Simulation summary

| compound | space group | case | functional | remark | result |
|---|---|---|---|---|---|
| Os monovacancy on the Si termination of CsCl-type OsSi(111) | - | unreconstructed, termination with the lowest surface energy | DFT-r2SCAN | this method missed its lab check on pure metals' adatoms; a lower path may exist; uses lower magnetic states in which it wasn't relaxed; this ideal face wouldn't be stable in equilibrium | saddle-point energy for migration relative to the initial site 3.12 eV; activation energy for diffusion (formation + migration), stoichiometric crystal at 300 °C 3.53 eV |
| Mo | Im-3m | Mo divacancy | DFT-r2SCAN | this method missed its lab check on diffusion in compounds, but not in pure metals | activation barrier for hopping 1.29 eV; E_f + E_m 7.36 eV |
| Ti2N | P42/mnm | Ge migration by the interstitial mechanism | PBEsol on r²SCAN geometries | not checked against measurements; a lower, disordered structure isn't counted | E_m along [001] 0.21 eV; activation energy for migration in three dimensions 3.04 eV; solution energy at the highest saddle point, relative to bulk Ge 3.56 eV; E_int − E_min, with E_int for the true interstitial and E_min for the lowest-energy form, on a host site 0.00 eV; interstitial migration energy E_m along a path that never takes a substitutional site 0.21 eV |
| diamond cubic Si | Fd-3m | Li migration by the interstitial mechanism, path: the lowest for long-range travel, charge +1 | DFT-HSE06 | - | activation barrier for hopping 0.64 eV |
| hcp titanium | - | V_{Ti}-mediated Au_{Ti} diffusion, path: the lowest for long-range travel within one plane | DFT-r2SCAN | - | activation barrier for hopping 0.97 eV |
| diffusion of the Ni self-interstitial along the Σ11 (113)[1-10] symmetric tilt grain boundary in fluorite NiSi2 | - | - | DFT-r2SCAN | not checked against measurements; the defect's lowest form includes an antisite, and might come apart; a path might leave an antisite behind | E_m along [33-2] 1.55 eV; minimum migration barrier over directions, relative to the bulk value -1.03 eV; migration barrier in the easiest direction minus the bulk's, plus the segregation energy -2.68 eV |
| Al3Zr (zirconium trialuminide) | No. 221 | point defect Zr_{i} | DFT-PBEsol | the same calculation in r2SCAN missed its lab check on diffusion in compounds | activation barrier for hopping 1.88 eV; activation energy for diffusion (formation + migration), stoichiometric crystal at 300 °C 5.42 eV |
| Ti2AlC | No. 194 | interstitial Mo (Mo_{i}) diffusion | optB86b-vdW on r²SCAN geometries | not checked against measurements | in-plane migration barrier, (001) plane 0.76 eV; solution energy at the highest saddle point, relative to bulk Mo 2.92 eV |
| Al monovacancy on the mixed Al–Cu termination of C2/m CuAl(001) | - | ideally cleaved surface, lowest-energy termination, cell angle β = 125° | RPBE | the same calculation in r2SCAN missed its lab check on pure metals' adatoms; its lowest form is Cu vacancy plus Cu on Al's site; a lower path may exist | migration energy barrier transverse to [0-10] 1.36 eV; diffusion activation energy normal to [0-10], including the defect formation energy, for the stoichiometric crystal at 300 °C 2.11 eV; transition-state energy relative to the unreconstructed defect for migration perpendicular to [0-10] 1.22 eV |
| diffusion of the pair of substitutional Si and a vacancy on Ti sites in bulk rock-salt TiN | - | - | RPBE | not checked against measurements | barrier to migration 3.32 eV |
| TiAl3 (titanium trialuminide) | No. 139 | vacancy-assisted Ni migration, replacing aluminum, with an aluminum-site vacancy as its partner | optB86b-vdW on r²SCAN geometries | not checked against measurements; activation energies built on it missed their lab check | in-plane migration barrier, (001) plane 1.34 eV; upper bound on the 3D migration barrier 1.56 eV; peak energy of the highest impurity–vacancy exchange step, measured from the most strongly bound impurity–vacancy pair 1.34 eV |
| YSi | Cmcm | Y vacancy | RPBE | the same calculation in r2SCAN missed its lab check on diffusion in compounds; a lower path may exist | migration barrier along b 2.47 eV; activation energy for diffusion along b (formation + migration), stoichiometric crystal at 300 °C 4.39 eV |